Calculated properties

## Ga2SiSe in I-42d, H_i
r²SCAN, against HSE06's band edges results
depth of the donor charge transition level from the CBM: 0.71 eV
deepest defect transition level, from the nearer of the VBM and CBM: 0.71 eV
acceptor charge transition level referenced to the VBM: 1.05 eV
formation energy of interstitial H⁺ with the Fermi level at the valence band maximum: 0.78 eV

## InAl3As4 in P-43m, vanadium dopant on an In site
r²SCAN, against HSE06's band edges results
depth of the donor charge transition level from the CBM: 2.16 eV
acceptor charge transition level referenced to the VBM: 1.69 eV
deepest defect transition level, from the nearer of the VBM and CBM: 0.48 eV

## MgHgSeS in R3m, Br_i
r²SCAN+rVV10, against HSE06's band edges results
depth of the donor charge transition level from the CBM: 0.26 eV
acceptor charge transition level referenced to the VBM: 0.98 eV
deepest defect transition level, from the nearer of the VBM and CBM: 0.26 eV

## SrErAgSe3 in Cmcm, H_i
r²SCAN+rVV10, against HSE06's band edges results
remark: 4f levels left out
depth of the donor charge transition level from the CBM: 1.08 eV
acceptor charge transition level referenced to the VBM: 1.08 eV
deepest defect transition level, from the nearer of the VBM and CBM: 1.08 eV

## Mg2SnGeP4 in I-4, Fe_Sn
r²SCAN, against HSE06's band edges results
depth of the donor charge transition level from the CBM: 2.00 eV
acceptor charge transition level referenced to the VBM: 0.60 eV
deepest defect transition level, from the nearer of the VBM and CBM: 0.60 eV
defect-related photoluminescence (PL) peak energy: 1.46 eV
classical carrier capture barrier ΔEb: 2.60 eV

## monoclinic copper germanium sulphide in Cc, H_i
r²SCAN, against HSE06's band edges results
depth of the donor charge transition level from the CBM: 0.25 eV
deepest defect transition level, from the nearer of the VBM and CBM: 0.25 eV
acceptor charge transition level referenced to the VBM: 0.95 eV
formation energy of interstitial H⁺ with the Fermi level at the valence band maximum: 1.06 eV

## Si2ON2 in Cmc21, interstitial As
r²SCAN, against HSE06's band edges results
depth of the donor charge transition level from the CBM: 3.29 eV
acceptor charge transition level referenced to the VBM: 3.97 eV
deepest defect transition level, from the nearer of the VBM and CBM: 3.29 eV

## RbErZnSe3 in Cmcm, Ge_Se
r²SCAN+rVV10, against HSE06's band edges results
remark: 4f levels left out
depth of the donor charge transition level from the CBM: 2.37 eV

## MgZnO2 in P3m1, Cu_Zn
r²SCAN, against HSE06's band edges results
depth of the donor charge transition level from the CBM: 2.45 eV
acceptor charge transition level referenced to the VBM: 2.96 eV
deepest defect transition level, from the nearer of the VBM and CBM: 1.08 eV

## Ca2Ga2O5 in Ima2, Ni_Ga
r²SCAN, against HSE06's band edges results
depth of the donor charge transition level from the CBM: 3.09 eV
acceptor charge transition level referenced to the VBM: 1.96 eV
deepest defect transition level, from the nearer of the VBM and CBM: 1.96 eV

## Cu2O in Pn-3m, Ge on O's site
r²SCAN, against HSE06's band edges results
depth of the donor charge transition level from the CBM: 1.14 eV
acceptor charge transition level referenced to the VBM: 1.52 eV
deepest defect transition level, from the nearer of the VBM and CBM: 0.88 eV

## zinc orthosilicate phase IV, N_i
r²SCAN, against HSE06's band edges results
depth of the donor charge transition level from the CBM: 2.85 eV
acceptor charge transition level referenced to the VBM: 3.22 eV
deepest defect transition level, from the nearer of the VBM and CBM: 1.80 eV

## MgHgZn2Se4 in I-42m, C_i
r²SCAN+rVV10, against HSE06's band edges results
depth of the donor charge transition level from the CBM: 1.11 eV
deepest defect transition level, from the nearer of the VBM and CBM: 0.87 eV

## alumotantite (aluminum orthotantalate), Ga_Al
r²SCAN, against HSE06's band edges results
depth of the donor charge transition level from the CBM: 4.28 eV
deepest defect transition level, from the nearer of the VBM and CBM: 0.68 eV

## Cu2CdSnSe3S in Cm, interstitial P
r²SCAN, against HSE06's band edges results
depth of the donor charge transition level from the CBM: 0.32 eV
deepest defect transition level, from the nearer of the VBM and CBM: 0.32 eV

## Zr3O3N2 in Cmcm, Ni_i
r²SCAN, against HSE06's band edges results
depth of the donor charge transition level from the CBM: 1.14 eV
acceptor charge transition level referenced to the VBM: 3.48 eV
deepest defect transition level, from the nearer of the VBM and CBM: 1.16 eV